First-principles data

compound; symmetry; system; functional; remark; result
Co₃Cr; Pm3̄m, no. 221; same cell size and shape as CrPd₃; r²SCAN; -; "N(E) within ~0.4 eV of E_F 0.922 states/eV per atom; spin polarization ratio near the Fermi energy -29.31 %; frequency of the highest optical mode at Γ in the computed cell 204.5 cm-1; largest atomic spin magnetic moment 3.756 μ_B"
Ca3NbVO8; Cm; -; r²SCAN; doubtful; conduction-band effective mass 4.08 m_e
ZrAg₃LiSe₄; P4̄3m, no. 215; -; TM; -; direction-averaged hole mass m_h (harmonic mean) 0.602 m_e
SnSi₆C₇; R3m, no. 160; -; TASK; -; calculated smallest direct gap 3.158 eV
Sr₂Ge (distrontium germanide); Fm3̄m, no. 225; uniaxial [111] strain of -1.5%; SevenNet-0 (machine-learned potential); -; "total energy per atom referenced to zero strain 0.365 meV/atom; uniaxial normal stress (compression negative) -0.209 GPa"
Ga₄Ca; I4/mmm, no. 139; same cell size and shape as BaGa₄; r²SCAN; -; "N(E) within ~0.2 eV of E_F 0.248 states/eV per atom; intraband plasma frequency ω_p (isotropic average) 5.126 eV; basal-plane Drude plasma energy ħω_p 5.617 eV; intraband plasma energy for polarisation parallel to the c axis 3.964 eV; direction-averaged ρλ 18.25 10⁻¹⁶ Ω m²; in-plane ρλ product 15.77 10⁻¹⁶ Ω m²"
Al₂Ba₂Se₅; P3̄m1, no. 164; -; rVV10; -; calculated bandgap energy 1.46 eV
Ag₄CsRbP₂; I4̄m2, no. 119; -; PET-OMat-S (machine-learned potential); -; frequency of the highest optical mode at Γ in the computed cell 389.4 cm-1
AlZnNi₄Zr₂; P3̄m1, no. 164; -; r2SCAN+rVV10; -; N(E) within ~0.2 eV of E_F 0.673 states/eV per atom
Sn₂CaSe₃; Immm, no. 71; -; GGA-PBEsol; doubtful; "average high-frequency dielectric constant 19.60; mean long-wavelength refractive index 4.427"
NiYP; P6₃/mmc, no. 194; -; mBEEF; -; calculated bandgap energy 0.00 eV
RbICl; P1̄, no. 2; -; N12; -; calculated bandgap energy 1.88 eV
Pd₂Pt₂Te₆SeS; Cm, no. 8; -; rVV10; -; "N(E) within ~0.4 eV of E_F 0.474 states/eV per atom; Voigt–Reuss–Hill shear modulus 25.97 GPa; isotropic Young's modulus in the Voigt–Reuss–Hill (VRH) scheme 67.73 GPa; frequency of the highest optical mode at Γ in the computed cell 214.7 cm-1; ΔH_mix relative to PtPdTe₃Se (P3m1) and PtPdTe₃S (P3m1) 0.850 meV/atom; VRH Poisson's ratio 0.304"
AlZnAu₂In; P3m1, no. 156; -; PBEsol+D3(BJ); -; N(E) within ~0.2 eV of E_F 0.257 states/eV per atom
AlIn2AuO6; P-1; -; HSE; -; conduction-band effective mass 0.30 m_e
NiAs-type scandium monotelluride; -; uniaxial [112̄0] strain of +1.5%; r2SCAN+SOC; doubtful; Fermi velocity averaged over the Fermi surface 2.874 10⁵ m/s